DFT results

the Wannier-Mott model (on r2SCAN's masses and permittivity) run on Hg₂BrF₃ (space group Cm) finished: Wannier-Mott exciton radius = 3.9 Å, exciton binding energy Eb (Wannier–Mott model) = 0.520 eV
the Wannier-Mott model (on r2SCAN's masses and permittivity) run on BaCdCl₄ (space group I4₁/a) finished: Wannier-Mott exciton radius = 4.1 Å, exciton binding energy Eb (Wannier–Mott model) = 0.587 eV
the Wannier-Mott model (on r2SCAN's masses and permittivity) run on LiBC (space group P63/mmc) finished: Wannier-Mott exciton radius = 50.5 Å, exciton binding energy Eb (Wannier–Mott model) = 0.014 eV
the Wannier-Mott model (on r2SCAN's masses and permittivity) run on Zn(OH)F (zinc hydroxyfluoride) (space group Pnma) finished: Wannier-Mott exciton radius = 4.3 Å, exciton binding energy Eb (Wannier–Mott model) = 0.609 eV
the Wannier-Mott model (on r2SCAN's masses and permittivity) run on Zn4Se2I3Br (space group C2) finished: Wannier-Mott exciton radius = 15.6 Å, exciton binding energy Eb (Wannier–Mott model) = 0.096 eV
the Wannier-Mott model (on r2SCAN's masses and permittivity) run on 2H-molybdenum ditelluride (space group P6₃/mmc) finished: Wannier-Mott exciton radius = 17.5 Å, exciton binding energy Eb (Wannier–Mott model) = 0.029 eV
the Wannier-Mott model (on r2SCAN's masses and permittivity) run on BaTa₂S₄ (space group P2₁2₁2₁) finished: Wannier-Mott exciton radius = 20.3 Å, exciton binding energy Eb (Wannier–Mott model) = 0.033 eV
the Wannier-Mott model (on r2SCAN's masses and permittivity) run on chalcopyrite NaPN2 (space group I-42d) finished: Wannier-Mott exciton radius = 2.7 Å, exciton binding energy Eb (Wannier–Mott model) = 0.706 eV
the Wannier-Mott model (on r2SCAN's masses and permittivity) run on Ca₃Sn₂Se₅ (space group R3̄m) finished: Wannier-Mott exciton radius = 30.3 Å, exciton binding energy Eb (Wannier–Mott model) = 0.026 eV
the Wannier-Mott model (on r2SCAN's masses and permittivity) run on LiZnAs (space group Pnma) finished: Wannier-Mott exciton radius = 56.2 Å, exciton binding energy Eb (Wannier–Mott model) = 0.011 eV
the Wannier-Mott model (on r2SCAN's masses and permittivity) run on NaZnAs (space group Pnma) finished: Wannier-Mott exciton radius = 70.5 Å, exciton binding energy Eb (Wannier–Mott model) = 0.010 eV
the Wannier-Mott model (on r2SCAN's masses and permittivity) run on Ga₄As₂Se₃ (space group Imm2) finished: Wannier-Mott exciton radius = 44.2 Å, exciton binding energy Eb (Wannier–Mott model) = 0.019 eV
the Wannier-Mott model (on r2SCAN's masses and permittivity) run on Cu₂ZnSnS₄ (copper zinc tin sulfide) (space group I4̄) finished: Wannier-Mott exciton radius = 60.4 Å, exciton binding energy Eb (Wannier–Mott model) = 0.013 eV
the Wannier-Mott model (on r2SCAN's masses and permittivity) run on Cu₂Ga₂Te₃S (space group C2) finished: Wannier-Mott exciton radius = 77.4 Å, exciton binding energy Eb (Wannier–Mott model) = 0.009 eV
the Wannier-Mott model (on r2SCAN's masses and permittivity) run on Rb2InSbO3 (space group R3m) finished: Wannier-Mott exciton radius = 14.0 Å, exciton binding energy Eb (Wannier–Mott model) = 0.118 eV
the Wannier-Mott model (on r2SCAN's masses and permittivity) run on BaCuSeF (space group P4/nmm) finished: Wannier-Mott exciton radius = 9.2 Å, exciton binding energy Eb (Wannier–Mott model) = 0.146 eV
the Wannier-Mott model (on r2SCAN's masses and permittivity) run on α-tellurium monoiodide (space group P1̄) finished: Wannier-Mott exciton radius = 23.2 Å, exciton binding energy Eb (Wannier–Mott model) = 0.032 eV
the Wannier-Mott model (on r2SCAN's masses and permittivity) run on Cs2PbI2Br2 (space group I4/mmm) finished: Wannier-Mott exciton radius = 14.2 Å, exciton binding energy Eb (Wannier–Mott model) = 0.135 eV
the Wannier-Mott model (on r2SCAN's masses and permittivity) run on Cd(OH)F (cadmium hydroxyfluoride) (space group P2₁2₁2₁) finished: Wannier-Mott exciton radius = 4.3 Å, exciton binding energy Eb (Wannier–Mott model) = 0.573 eV
the Wannier-Mott model (on r2SCAN's masses and permittivity) run on HgWO₄ (mercury(II) tungstate) (space group P2/c) finished: Wannier-Mott exciton radius = 4.0 Å, exciton binding energy Eb (Wannier–Mott model) = 0.325 eV
the Wannier-Mott model (on r2SCAN's masses and permittivity) run on HgZn₃O₄ (space group C2/c) finished: Wannier-Mott exciton radius = 11.3 Å, exciton binding energy Eb (Wannier–Mott model) = 0.131 eV
the Wannier-Mott model (on r2SCAN's masses and permittivity) run on Ga₂Se₃ (digallium triselenide) (space group C222) finished: Wannier-Mott exciton radius = 35.1 Å, exciton binding energy Eb (Wannier–Mott model) = 0.028 eV
the Wannier-Mott model (on r2SCAN's masses and permittivity) run on CsCuIn₂S₄ (space group I4̄m2) finished: Wannier-Mott exciton radius = 20.1 Å, exciton binding energy Eb (Wannier–Mott model) = 0.060 eV
the Wannier-Mott model (on r2SCAN's masses and permittivity) run on γ-gallium(II) selenide finished: Wannier-Mott exciton radius = 43.2 Å, exciton binding energy Eb (Wannier–Mott model) = 0.024 eV
the Wannier-Mott model (on r2SCAN's masses and permittivity) run on Li2CdSnTe4 (space group I-42m) finished: Wannier-Mott exciton radius = 29.9 Å, exciton binding energy Eb (Wannier–Mott model) = 0.036 eV
the Wannier-Mott model (on r2SCAN's masses and permittivity) run on chalcopyrite silver thiogallate finished: Wannier-Mott exciton radius = 24.7 Å, exciton binding energy Eb (Wannier–Mott model) = 0.047 eV